Calculated properties

compound	space group	functional	result
Zr2Se3	P-31c	r2SCAN meta-GGA	ε2 at 3 eV excluding the intraband (Drude) term 6.7; ε2 at 5 eV excluding the intraband (Drude) term 7.0
FrNiFeF6	Imma	r²SCAN+U	electron DOS effective mass 9.6 m_0; electron effective density of states (Nc) at 300 K 7.5e+20 cm⁻³; CB1–CB2 separation within the CBM spin channel 0.01 eV; energy of the opposite-spin conduction band minimum above the CBM 2.46 eV; mh 3.0 m_0; effective hole mass for density of states calculations 3.3 m_0
BaAl4O7	Pnma	r2SCAN meta-GGA	dNN(Al–O) 1.73 Å; dNN(Ba–O) 2.88 Å
SrYS2	R-3m	r2SCAN meta-GGA	principal EFG component Vzz at the Sr site -1.81 ×10²¹ V/m²; electric field gradient asymmetry η at the strontium nucleus 0.00; Sr quadrupolar coupling magnitude 13.4 MHz; highest ν_NQR(Sr) 2.23 MHz; principal EFG component Vzz at the Y site 0.53 ×10²¹ V/m²; electric field gradient asymmetry η at the yttrium nucleus 0.00